{"compound": "gallium nitride", "system": "S-Fe pair (S_{N}–Fe_{Ga}), charge 0, spin 2, about Cs symmetry, nucleus: Ga with 4 N at 1.91 to 1.97 Å, 3.23 Å from the atom with the most spin, mean of 2 alike", "method": "r2SCAN on HSE06 geometries", "quadrupole coupling eQVzz/h of ⁶⁹Ga [MHz]": -9.90, "net spin on the atom (in its Voronoi cell) [electrons]": 0.009}
{"compound": "β-Ga2O3", "space_group": "C2/m", "system": "Be on Ga's site next to C on O's site, charge 0, spin 1/2, on the Ga site with 4 O at a mean 1.84 Å and the O site with 3 Ga at a mean 1.87 Å, about C1 symmetry, nucleus: Ga with 4 O at 1.83 to 1.87 Å, 4.75 Å from the atom with the most spin", "method": "DD-PBE0 on HSE06 geometries", "remark": "this charge is never the stable one", "quadrupole coupling eQVzz/h of ⁶⁹Ga [MHz]": 19.6, "net spin on the atom (in its Voronoi cell) [electrons]": 0.002}